Calculated properties

A substitutional Rh impurity at the Al site in scandium trialuminide (Al3Sc) (#221) (rich limits set by the pure elements or spontaneous vacancies, ignoring other compounds) was studied in r2SCAN (remark: not checked against measurements), where its defect formation energy of dissolved Rh, Al-rich chemical potentials, bulk Rh reference equals -1.37 eV and its defect formation energy of dissolved Rh, Sc-rich chemical potentials, bulk Rh reference equals -2.02 eV.
Within HSE06, the •Ga≡N3 defect near the interface of Si3N4 on polar-face GaN (0.6 Å into the GaN from interface 1, the Ga face, (0001), of GaN against Si3N4, total charge 0, reaction: Ga-H → bare Ga + H on a nearby anion) (remark: one path at one site in one model; a route with other bond changes is lower; not checked against measurements) is found to have an E_a (forward) of 2.62 eV and a backward barrier of 1.35 eV.
the gas-phase reaction HCOOH → CO2 + H2 was studied in PBE0-D3(BJ), where its imaginary-mode wavenumber at the first-order saddle point, sign dropped equals 2129 cm⁻¹, its TS C···H distance (bond cleavage) equals 1.425 Å, its TS O···H distance (bond cleavage) equals 1.309 Å and its H–H separation in the transition state for the incipient bond equals 1.029 Å.
Within r2SCAN, a B interstitial defect in titanium trialuminide (TiAl3) (#139) (under 1 bar each of B2H6 and H2, if no compound forms) (remark: not checked against measurements; beyond the dilute limit, so only a formal value) is found to have a log10 of the boron solubility (atoms per host atom) at 400 °C of -1.3 and a log10 of the boron solubility (atoms per host atom) at 800 °C of 1.3.